Sn3Se2Te4 (space group P-6m2) by rVV10 => density of states within about 0.2 eV of the Fermi energy 0.515 states/eV per atom
CoIrAgAl3 (space group I4/mmm) by PBEsol => bulk modulus B0 154 GPa
Ga4P3Bi (space group I-42m) by r²SCAN => bulk modulus B0 72 GPa
Ga2TeSe (space group Ima2), +1.5% biaxial strain in the (001) plane by MACE-MPA-0 (machine-learned potential) => E(ε) − E(0) 2.188 meV/atom, average in-plane stress (tensile positive) 0.837 GPa